{"compound": "SrCuBi", "space_group": "P4/nmm", "method": "PBEsol", "second-order elastic constant C44 [GPa]": 19.74, "isotropic Poisson ratio (VRH)": 0.272, "vL (polycrystal) [km s⁻¹]": 3.143, "transverse elastic wave velocity in the polycrystal [km s⁻¹]": 1.758, "Debye temperature from elastic constants [K]": 195.8}
{"compound": "Pt₄ScLa₃", "space_group": "P4/mmm, #123", "system": "on the lattice of Ca3ScPt4", "method": "SevenNet-0 (machine-learned potential)", "second-order elastic constant C44 [GPa]": 28.85, "isotropic Poisson ratio (VRH)": 0.448, "vL (polycrystal) [km s⁻¹]": 3.513, "transverse elastic wave velocity in the polycrystal [km s⁻¹]": 1.078, "Debye temperature from elastic constants [K]": 133.3}
{"compound": "Co₇V", "space_group": "P-6m2, #187", "method": "SevenNet-l3i5 (machine-learned potential)", "second-order elastic constant C44 [GPa]": 61.16, "isotropic Poisson ratio (VRH)": 0.310, "vL (polycrystal) [km s⁻¹]": 5.353, "transverse elastic wave velocity in the polycrystal [km s⁻¹]": 2.806, "Debye temperature from elastic constants [K]": 422.5}
{"compound": "MoNb₂ZrB₄", "space_group": "R-3m, #166", "method": "PET-OMAD-S (machine-learned potential)", "second-order elastic constant C44 [GPa]": 170.8, "isotropic Poisson ratio (VRH)": 0.226, "vL (polycrystal) [km s⁻¹]": 7.261, "transverse elastic wave velocity in the polycrystal [km s⁻¹]": 4.321, "Debye temperature from elastic constants [K]": 618.0}